Simulation summary

trigonal SrCaSi4 [P-3m1] was studied in PBEsol, where its V/N equals 21.9 Å³/atom.